First-principles data

[r2SCAN] wurtzite AlN (P63mc), C on Al's site, charge +2, Cs symmetry, atom: the defect's C, with 3 N as neighbours: single-atom (Einstein) wavenumber (stiffest axis, with all other atoms held) = 952 cm-1, single-atom (Einstein) wavenumber (middle axis, with all other atoms held) = 948 cm-1, single-atom (Einstein) wavenumber (softest axis, with all other atoms held) = 740 cm-1
[RPBE at r2SCAN's lattice] 4H-SiC, substitutional P impurity at the Si site neighboring a substitutional Al impurity at the Si site (PSi–AlSi), 4H polytype, charge 0, C1 symmetry, atom: the defect's P, with 4 C as neighbours: single-atom (Einstein) wavenumber (stiffest axis, with all other atoms held) = 534 cm-1